DFT results

compound & symmetry & system & functional & density of states within about 0.4 eV of the Fermi level [states/eV per atom] & net spin moment of the cell [μB] & largest spin moment on one atom [μB] \\
\hline
alpha-Sr2VO4 & I4/mmm, No. 139 & Pt_V, on 1 of 5 sublattice sites & HSE06 & 0.000 & 4 & 0.805 \\